1. LaMg₂Ru in Cmcm: r²SCAN elastic stiffness constant C11 83.2 GPa, elastic stiffness constant C12 22.1 GPa, elastic stiffness constant C13 45.4 GPa, elastic stiffness constant C22 84.6 GPa, elastic stiffness constant C23 37.5 GPa, elastic stiffness constant C33 60.8 GPa
2. Hf₃Fe₂Ag in P4/mmm: r²SCAN elastic stiffness constant C11 224 GPa, elastic stiffness constant C12 77.0 GPa, elastic stiffness constant C13 95.2 GPa, elastic stiffness constant C33 203 GPa, elastic stiffness constant C44 54.0 GPa, elastic stiffness constant C66 48.2 GPa
3. RhAsS₄ in C2/m: r2SCAN+rVV10 elastic stiffness constant C46 -10.8 GPa
4. YbOs₂Al₁₀ in Cmcm: r²SCAN elastic stiffness constant C11 235 GPa, elastic stiffness constant C12 63.6 GPa, elastic stiffness constant C13 68.8 GPa, elastic stiffness constant C22 279 GPa, elastic stiffness constant C23 63.8 GPa, elastic stiffness constant C33 233 GPa
5. Ga2Sn in I4/mmm: r²SCAN (remark: elastically unstable) elastic stiffness constant C11 66.6 GPa, elastic stiffness constant C12 56.2 GPa, elastic stiffness constant C13 43.3 GPa, elastic stiffness constant C33 69.2 GPa, elastic stiffness constant C44 9.2 GPa, elastic stiffness constant C66 -3.2 GPa
6. C3H5BrN2O in P21/c: r2SCAN+rVV10 elastic stiffness constant C46 1.2 GPa
7. Mn₃CuAl₄ in Pmmm: r²SCAN elastic stiffness constant C11 117 GPa, elastic stiffness constant C12 78.7 GPa, elastic stiffness constant C13 72.4 GPa, elastic stiffness constant C22 210 GPa, elastic stiffness constant C23 35.2 GPa, elastic stiffness constant C33 219 GPa
8. Sc2ZrCoCu2Al3 in Amm2: r²SCAN elastic stiffness constant C11 156 GPa, elastic stiffness constant C12 95.3 GPa, elastic stiffness constant C13 91.9 GPa, elastic stiffness constant C22 170 GPa, elastic stiffness constant C23 80.3 GPa, elastic stiffness constant C33 170 GPa
9. RhCu5Au2 in I4/mmm: r²SCAN elastic stiffness constant C11 241 GPa, elastic stiffness constant C12 119 GPa, elastic stiffness constant C13 160 GPa, elastic stiffness constant C33 181 GPa, elastic stiffness constant C44 87.1 GPa, elastic stiffness constant C66 54.2 GPa
10. Ru₂O₃F₃ in R3̄: r²SCAN elastic stiffness constant C15 0.0 GPa
11. Hf₆Fe₁₆Si₇ in Fm3̄m: r²SCAN elastic stiffness constant C11 252 GPa, elastic stiffness constant C12 113 GPa, elastic stiffness constant C44 69.2 GPa
12. Th₃SnN₃ in C2/m: r²SCAN elastic stiffness constant C46 4.9 GPa